1. Si(100)-(2×1), with one Cl on each dimer atom, etch step (*Si)2(*SiCl)SiCl + H(g) → (*Si)(*SiCl)SiHCl + *Si• (H• breaking the Si-Si back bond), 1.18 nm² cell: r²SCAN+rVV10 r(Si–H) for the newly formed bond, product 1.49 Å